First-principles data

K2Sc2TeSeS2 (Cm) | WC (remark: doubtful: it includes the strain energy of another functional's geometry) | mixing energy relative to KScTeS and KScSeS in the C2/m structure 5.176 meV per atom